Q: What does PBEsol give for a (100)-oriented surface of cobalt palladium silicide CoPdSi2 [P21, #4] (9.2 Å film)?
A: The work function is 4.68 eV.

Task: estimate the PBE+D2 result for a (0001)-oriented surface of 4H hexagonal elemental silver (11.7 Å film).
Answer: work function 4.44 eV
Experimentally, Ag (phase not stated) has a work function of 4.26 eV (relatively uncertain, photoemission).

Task: estimate the PBEsol result for a (11-20)-oriented surface of intermetallic PtIr [R-3m, #166] (9.6 Å film).
Answer: work function 5.24 eV

Q: What does PBE give for a (11-20)-oriented surface of intermetallic NiCdZnSn [P3m1, #156] (8.4 Å film)?
A: The work function is 4.16 eV.